Calculated properties

compound & space group & case & lab value & theory & remark & result \\
\hline
TiPt2 & Immm & (010) surface, 5.7 Å film & - & r2SCAN+SOC & doubtful: it includes the strain energy of another functional's geometry & surface formation energy 2.69 J m-2 \\
orthorhombic La2CoPtGe4(0 1 0) surface & Amm2, No. 38 & 4.3-Å-thick slab & - & HSE & - & calculated energy gap 0.00 eV \\
CoNi7Ge4 & Pm & neutral Ni vacancy (site 3 of 7), 24-atom cell & - & HISS & - & mean density of states in a window of roughly ±0.4 eV centred on E_F 0.285 states/eV per atom \\
Sr2Li2CuAgO4 & C2 & - & - & GW (G0W0@r2SCAN) & - & calculated energy gap 3.00 eV \\
monoclinic Zr4BTe4(0 1 0) surface & C2/m, No. 12 & 5.6-Å-thick slab & - & N12 & doubtful: it includes the strain energy of another functional's geometry & surface formation energy 1.09 J m-2 \\
orthorhombic ordered Sn0.25Si0.25Ge0.5 & Pmc2_1, No. 26 & substitutional In impurity at the Sn site (site 2 of 2), 1-in-8 replacement & - & DFT-LDA & doubtful: it includes the strain energy of another functional's geometry & ΔE_sub 0.28 eV \\
monoclinic MoTlOI4 & C2, No. 5 & two-dimensional crystal, layer number N = 1 & - & r²SCAN & not the ground state; doubtful: it includes the strain energy of another functional's geometry & ΔE_f -0.90 eV atom⁻¹ \\
trigonal SrPt2O6 & P-31m, No. 162 & neutral interstitial Pt, supercell of 27 atoms & - & GGA-PBEsol & - & mean density of states in a window of roughly ±0.4 eV centred on E_F 0.452 states/eV per atom \\
monoclinic ordered Mg0.75Zn0.25Pt & C2/m, No. 12 & substitutional Ca impurity at the Mg site (next to 8 Pt and 4 Zn), 1-in-12 replacement & - & BEEF-vdW & doubtful: it includes the strain energy of another functional's geometry & ΔE_sub 0.47 eV \\
hexagonal Sc3Hf2Sb3 & P6_3/mcm, No. 193 & substitutional Bi impurity at the Sb site, 1-in-12 replacement & - & HSE & doubtful: it includes the strain energy of another functional's geometry & ΔE_sub 0.90 eV \\
α-GaN & - & substitutional vanadium impurity at the Ga site, 1-in-24 replacement & - & GGA-PBEsol & - & ΔE_sub 0.72 eV \\
RuPt4 & I4/m & neutral H interstitial, 30-atom cell & - & r²SCAN & - & largest displacement of a host atom 0.047 Å \\
β-Mn3Al9Si & - & substitutional Cr impurity at the Mn site, 1-in-6 replacement & - & r²SCAN & doubtful: the moment doesn't fit the electron count, so bands are partly filled on this k-mesh & total magnetic moment per cell 9.593 μB; maximum atom-resolved spin moment 2.023 μB \\
monoclinic Rb2Te5(0 0 1) surface & C2/m, No. 12 & 5.1-Å-thick slab & - & HSE & - & calculated smallest valence-to-conduction band gap at the same k-point 1.345 eV \\
orthorhombic Ca2CdAsBi(1 0 0) surface & Cmc2_1, No. 36 & 4.5-Å-thick slab & - & HSE & - & mean distance to the closest neighbouring atom 2.823 Å; slab thickness d between the centres of the outermost atoms 2.901 Å; shortest interatomic distance 2.725 Å \\
V5Ni & C2/m & Ta substituting for V (site 1 of 3), 1 in 20 & - & GGA-PBEsol & - & ΔE_sub 0.23 eV \\
tetragonal RuCo4InGa2 & I4/mmm, No. 139 & - & - & PET-OMat-S (machine-learned potential) & - & mean atomic volume 12.9 Å³ per atom \\
monoclinic CaAlSiN3 & P2_1, No. 4 & - & CaAlSiN3 (Cmc21): optical gap = 5.3 eV (powder, absorption edge, approximate, diffuse reflection) & HSE & - & calculated energy gap 4.75 eV \\
hexagonal Fe3Ni13 & P-6m2, No. 187 & - & - & GGA-PBEsol & - & a-axis length 4.926 Å; c-axis lattice parameter 8.029 Å \\
Y2CoZn & Fm-3m & - & - & r²SCAN & - & a-axis length 6.875 Å; theoretical density 6.175 g/cm3; mean distance to the closest neighbouring atom 2.977 Å; shortest interatomic distance 2.977 Å \\
rhombohedral Y7LuC3N & R3m, No. 160 & - & - & r²SCAN & - & theoretical density 5.285 g/cm3; mean distance to the closest neighbouring atom 2.446 Å; a-axis length 7.149 Å; c-axis lattice parameter 18.05 Å; average bond length from Y to its 3 closest atoms 2.470 Å; average bond length from Lu to its 3 closest atoms 2.417 Å \\
Cu2V2O7 & Fdd2 & (010) surface, 15.2 Å film & - & HSE & not the ground state & surface formation energy 0.40 J m-2 \\
monoclinic TaNi4Ga & C2/m, No. 12 & - & - & HISS & - & mean density of states in a window of roughly ±0.2 eV centred on E_F 0.301 states/eV per atom \\
cubic TaNi3 & Pm-3n, No. 223 & substitutional Cu impurity at the Ni site, 1-in-24 replacement & - & r2SCAN+rVV10 & - & ΔE_sub 0.19 eV \\
triclinic AuGaBrI3 & P1, No. 1 & two-dimensional crystal, thickness of 2 layers & - & rev-vdW-DF2 & doubtful & E_vac − E_VBM 6.47 eV \\
cubic Ba2WAlO6 & Fm-3m, No. 225 & substitutional Zn impurity at the Al site, 1-in-4 replacement & - & r2SCAN+SOC & - & mean density of states in a window of roughly ±0.4 eV centred on E_F 0.343 states/eV per atom \\
monoclinic InCrGaF6 & C2, No. 5 & neutral F vacancy defect (site 3 of 3), relative to the pure elements, supercell of 27 atoms & - & r²SCAN & - & formation energy 4.47 eV \\
cubic Ba2MgSbO6 & Fm-3m, No. 225 & neutral N interstitial, supercell of 30 atoms & - & r²SCAN & - & mean density of states in a window of roughly ±0.4 eV centred on E_F 0.081 states/eV per atom \\
rhombohedral Sc4IrCu2Zn(10-10) surface & R-3m, No. 166 & 6.6-Å-thick slab & - & GGA-PBEsol & - & vacuum work function 3.46 eV \\
tetragonal YZrZn2(1 1 0) surface & P4/mmm, No. 123 & 7.2-Å-thick slab & - & r²SCAN & - & mean density of states in a window of roughly ±0.2 eV centred on E_F 1.060 states/eV per atom \\
cubic RbBaRhF6 & F-43m, No. 216 & - & - & rVV10 & - & calculated widest band gap in the vicinity of the Fermi level 2.296 eV; calculated energy separation between the highest filled and lowest empty states 2.296 eV \\
TiNbVSn & F-43m & neutral Nb-on-V antisite, 32-atom cell & - & r²SCAN & doubtful & total magnetic moment per cell 0.100 μB; maximum atom-resolved spin moment 2.106 μB \\